First-principles data

Compound & System & Functional & Remark & Result \\
\hline
initially bare Nb(110), after adsorbing 6.5 I per nm² & 0.92 nm² cell & r2SCAN+rVV10 & - & mean Bader charge of added I bonded to 3 Nb -0.55 e; average I-Nb distance for added I with 3 bonded Nb neighbors 2.895 Å \\
reaction RhCl(CO)$_{2}$* → RhCl(CO)* + CO* on Al/Rh-terminated RhAl(110) precovered with 5.9 Cl per nm² & periodic surface cell of 1.01 square nanometres & harmonic transition-state theory on rev-vdW-DF2 & this method missed its lab check on clean surfaces' barriers; may be too fast, as any rise to the separated fragments isn't counted & log10 of the reactive sticking coefficient at 300 °C, neglecting site blocking by the layer 0.0 \\
sphalerite-type AlN with Be and Si occupying 25% and 25% of the cation sublattice, respectively & σ = 0, single SQS configuration, Al$_{24}$Be$_{12}$Si$_{12}$N$_{48}$ & r2SCAN+rVV10 & - & cell volume per cation 18.83 Å3 \\
a single Bi adatom on bare RuAl(110) & unreacted with the surface & RPBE & the same calculation in r2SCAN+rVV10 missed its lab check & single-atom adsorption strength relative to the gas-phase atom (higher = more strongly bound) 3.22 eV \\